Computed values

We ran r2SCAN-D4//PBE0-D3(BJ) on the gas-phase reaction CH3CHNH → CH3CHN + H and found that its ΔH$_{r}$(T = 298 K) is 356.8 kJ mol⁻¹.
When the gas-phase reaction Si(NEtMe)(OMe)3 → Si(NHMe)(OMe)3 + C2H4 is calculated with ωB97M-V//PBE0-D3(BJ) (remark: not checked against measurements), the 298 K reaction enthalpy is 78.9 kJ mol⁻¹, the G(products) − G(reactants) at 298 K and 1 bar is 27 kJ mol⁻¹, the G(products) − G(reactants) at 500 K and 1 bar is -9 kJ mol⁻¹ and the G(products) − G(reactants) at 700 K and 1 bar is -45 kJ mol⁻¹.